Simulation summary

- tetragonal Mg₄Ga₂N (space group No. 141): HSE06 theoretical bandgap 0.0 eV
- Fe5Pt3PdNi (space group P4mm), (110) surface, 5.6 Å film: HSE06 theoretical bandgap 0.0 eV
- Mg4Rh5Ge (space group P4/mmm), (110) surface, 8.6 Å film: HSE06 theoretical bandgap 0.0 eV
- Ti₂W₃, film with its surfaces parallel to the (0001) planes, thickness ≈ 9 Å, indexed as {111} in the underlying cubic cell: PBEsol+DMFT theoretical bandgap 0.0 eV
- Sr2Ca6Ir (space group Fm-3m), (111) surface, 19.5 Å film: HSE06 theoretical bandgap 0.0 eV
- monoclinic PdPtIn₂F₁₂ (space group No. 12): HSE06+D3(BJ) (remark: doubtful: a missing or small moment may come from starting with too little spin, or none) theoretical bandgap 1.0 eV
- Heusler ScPd₂In (space group No. 225): r2SCAN+SOC theoretical bandgap 0.0 eV
- rhombohedral BaNi₂Ge (space group No. 166): HSE06 theoretical bandgap 0.0 eV
- hexagonal PbSe (lead monoselenide) (space group No. 194), (10-10)-oriented surface, d_slab = 7.3 Å: r2SCAN theoretical bandgap 0.9 eV [experiment: bulk PbSe (cubic, Fm-3m): band gap = 0.27 eV (300 K)]
- monoclinic Ir₇NiSn₃Ge (space group No. 8): HSEsol theoretical bandgap 0.0 eV
- tetragonal AuSnSb₂ (space group No. 122): HSE06 theoretical bandgap 0.0 eV
- orthorhombic Ta₅NbW₆ (001) (space group No. 71), d_slab = 13.6 Å: HSE06 theoretical bandgap 0.0 eV
- Ti2RuNi2Al5 (space group P4/mmm), (110) surface, 8.2 Å film: SOGGA theoretical bandgap 0.0 eV
- In2AlN3 (space group P-3m1), (10-10) surface, 10.9 Å film: HSE06 theoretical bandgap 0.0 eV
- Ag2MnCr2S6 (space group C2/m): HSE06 theoretical bandgap 0.8 eV
- BaPdIn (space group P213), (001) surface, 10.7 Å film: HSE06 theoretical bandgap 0.0 eV